{"compound": "trigonal In3Pd2Y3", "space_group": "#157", "system": "neutral Y vacancy (VY), 24-atom supercell, referenced to the pure elements", "method": "HSE06", "remark": "doubtful: it includes the strain energy of another functional's geometry", "ΔEf [eV]": 3.12}
{"compound": "orthorhombic AuLaSrSTe2(010) slab", "space_group": "#63", "system": "slab thickness = 21.6 Å", "method": "r2SCAN", "electron affinity [eV]": 2.78}
{"compound": "monoclinic Ga3AlGe2O10", "space_group": "#8", "method": "MACE-MPA-0+D3(BJ) (machine-learned potential)", "polycrystalline transverse sound velocity [km/s]": 3.852, "Debye temperature from elastic constants [K]": 582.8}
{"compound": "tetragonal Mg4Ca3Sr", "space_group": "#123", "system": "neutral Ca vacancy (VCa) (site 1 of 3), 32-atom supercell, referenced to the pure elements", "method": "PBEsol", "ΔEf [eV]": 1.55}
{"compound": "monoclinic MnBa2B2O6(100) slab", "space_group": "#12", "system": "slab thickness = 12.5 Å", "method": "r²SCAN+rVV10", "remark": "not the ground state", "electron affinity [eV]": 0.71}
{"compound": "HfTi3Zn8", "space_group": "P3m1", "system": "neutral Zn-on-Ti antisite (next to 4 Ti and 12 Zn), 36-atom cell, from the pure elements", "method": "SevenNet-0 (machine-learned potential)", "ΔEf [eV]": 0.29}
{"compound": "orthorhombic Sn3Nb2(001) slab", "space_group": "#64", "system": "slab thickness = 10.6 Å", "method": "HISS", "work function φ [eV]": 4.28}
{"compound": "tetragonal CoCuLuP2(100) slab", "space_group": "#119", "system": "slab thickness = 3.8 Å", "method": "r2SCAN", "surface energy per unit area [J/m2]": 1.20}
{"compound": "orthorhombic Co8NbTa3", "space_group": "#44", "method": "PBEsol", "calculated E_gap [eV]": 0.00}
{"compound": "trigonal V7SiAl4C4", "space_group": "#164", "system": "middle pair", "method": "SOGGA11", "density of states within about 0.4 eV of the Fermi energy [states/eV per atom]": 0.608}
{"compound": "tetragonal AlNi2V(110) slab", "space_group": "#123", "system": "slab thickness = 3.7 Å", "method": "PBEsol", "magnetic moment per atom [μB/atom]": 0.19}
{"compound": "tetragonal VSi2 (vanadium disilicide)", "space_group": "#139", "system": "neutral antisite vanadium on the Si sublattice, 27 atoms per supercell", "method": "r2SCAN", "mean radial shift ⟨Δr⟩ of the defect's first neighbours (negative if inward) [angstrom]": 0.026, "maximum host-atom displacement [angstrom]": 0.044}
{"compound": "MgPd5Al4", "space_group": "P4/mmm", "system": "(110) surface, 4.3 Å film", "method": "r²SCAN+D3(BJ)", "surface energy per unit area [J/m2]": 1.71}
{"compound": "Ti5Rh4Pt", "space_group": "P4/mmm", "method": "PET-MAD-S 1.6 (machine-learned potential)", "volume per atom [Å3/atom]": 15.0}
{"compound": "thortveitite-type dicalcium diarsenate(110) slab", "system": "slab thickness = 16.6 Å", "method": "r2SCAN", "remark": "doubtful: the cells may differ in a second way, such as a distortion that only some of them made, so their differences needn't come from the stated change", "VBM depth below vacuum [eV]": 6.87}
{"compound": "chalcopyrite AGS", "system": "substitutional Li on the Ag site (LiAg), site fraction 1/8", "measured": "undoped AgGaS2 (chalcopyrite, I-42d): band gap = 2.63 eV (direct)", "method": "HSE06", "calculated largest gap near EF [eV]": 2.412, "calculated HOMO-LUMO gap [eV]": 2.412}